* K2ZnSi [Cmcm]: HSE06 calculated minimum vertical gap between the valence and conduction bands 1.07 eV
* CsKAg4Te2Se [#129]: HSE06 calculated minimum vertical gap between the valence and conduction bands 1.04 eV, calculated E_g (with SOC) 0.82 eV
* Gd3In5O12 [#148]: HSE06 calculated minimum vertical gap between the valence and conduction bands 3.35 eV
* MnRuGa6 [#65]: r2SCAN calculated minimum vertical gap between the valence and conduction bands 0.47 eV, calculated E_g (with SOC) 0.45 eV
* RbCuCoO2 [#4]: r²SCAN+U calculated minimum vertical gap between the valence and conduction bands 1.71 eV
* BaCu3NbO5 [#2]: HSE06 calculated minimum vertical gap between the valence and conduction bands 2.05 eV, mass per unit volume 5.81 g/cm^3
* Sr2ThSe4 [#55]: r2SCAN calculated minimum vertical gap between the valence and conduction bands 2.65 eV
* BeAs2O6 [P-31m]: HSE06 calculated minimum vertical gap between the valence and conduction bands 4.96 eV, mass per unit volume 5.38 g/cm^3, formation energy with respect to competing phases 205 meV/atom
* La2CuNiO5 [#15]: r²SCAN+U calculated minimum vertical gap between the valence and conduction bands 1.37 eV
* Bi2Ni2O5 [#2]: r²SCAN+U+rVV10 calculated minimum vertical gap between the valence and conduction bands 1.59 eV
* Tl2RaGeTe4 [P21/c]: HSE06 calculated minimum vertical gap between the valence and conduction bands 1.71 eV
* Mg2Ti3O8 [#166]: HSE06 calculated minimum vertical gap between the valence and conduction bands 4.40 eV, mass per unit volume 3.53 g/cm^3
* MgMoN2 [#187]: r2SCAN calculated minimum vertical gap between the valence and conduction bands 1.92 eV
* PtThO [#129]: r2SCAN calculated minimum vertical gap between the valence and conduction bands 1.02 eV
* B28C3 [#1]: HSE06 calculated minimum vertical gap between the valence and conduction bands 2.31 eV
* SrCrTiO6 [#2]: r2SCAN calculated minimum vertical gap between the valence and conduction bands 0.58 eV
* NaLiCuOF2 [P-1]: r2SCAN calculated minimum vertical gap between the valence and conduction bands 0.55 eV
* Hf2N2S [#164]: HSE06 calculated minimum vertical gap between the valence and conduction bands 2.98 eV, mass per unit volume 9.74 g/cm^3, formation energy with respect to competing phases 17 meV/atom
* Cu3PdO4 [Cmmm]: r²SCAN+U calculated minimum vertical gap between the valence and conduction bands 1.17 eV
* Cu2ZrO3 [#14]: r2SCAN calculated minimum vertical gap between the valence and conduction bands 1.29 eV
* CsSb [#19]: HSE06 calculated minimum vertical gap between the valence and conduction bands 1.12 eV; vs experiment: band gap 0.8 eV
* Sr3La2Sb4 [#76]: r2SCAN calculated minimum vertical gap between the valence and conduction bands 0.89 eV
* Ag3VO4 [#63]: HSE06 calculated minimum vertical gap between the valence and conduction bands 2.87 eV, mass per unit volume 5.67 g/cm^3, formation energy with respect to competing phases 21 meV/atom
* InVO4 [#62]: r²SCANh calculated minimum vertical gap between the valence and conduction bands 4.38 eV, mass per unit volume 5.20 g/cm^3, formation energy with respect to competing phases 77 meV/atom; vs experiment: InVO4 (phase not stated): density 4.61 g/cm³ (crystalline phase)